Calculated properties

C49 TiSi2 (space group Cmcm), under +1.5% of biaxial strain in the (010) plane | PBE+D2 | D(E) averaged from about 0.4 eV below to about 0.4 eV above E_F 0.307 states/eV per atom
NiCu2(110) surface (space group Immm, no. 71), 10.2 Å thick film | GGA-PBE | E_vac − E_F 4.95 eV
rhombohedral tungsten disulfide, sheet, 5-layer slab | r²SCAN+D3(BJ)-ATM | energy of cleavage 0.33 J m-2
FeCoNi, (010) film, thickness ≈ 9 Å, indices referred to the ordered cell, Ru substituted for the outermost Fe | GGA-PBE | D(E) averaged from about 0.2 eV below to about 0.2 eV above E_F 1.350 states/eV per atom | degree of spin polarisation around E_F -38.97 % | largest local spin magnetic moment μ_spin 2.617 μB